[SCAN+rVV10] monoclinic Cd₄HgS₃Te₂ (010) (Cm), 6.5 Å thick film: electron affinity = 4.02 eV
[rVV10] monoclinic HfTeSe₄ (C2/m), ultrathin sheet, 3-layer stack: electron affinity = 4.94 eV
[r2SCAN] monoclinic CdSbP (100) (C2), 4.4 Å thick film: electron affinity = 3.45 eV
[HSE06] monoclinic K₂BeO₂ (010) (P2₁/c), 11.5 Å thick film: electron affinity = 1.14 eV
[HSE06] trigonal FrK₂H₃ (112̄0) (P3̄m1), 8.3 Å thick film: electron affinity = 0.79 eV
[r2SCAN] trigonal ScInAl₂N₄ (112̄0) (P3m1), 6.6 Å thick film: electron affinity = 3.08 eV
[HSE06] tetragonal Cs₂CaCl₂I₂ (100) (I4/mmm), 13.5 Å thick film: electron affinity = 1.33 eV
[r2SCAN] rhombohedral Cd₄SnS₃Te₂ (112̄0) (R3m), 4.1 Å thick film: electron affinity = 3.30 eV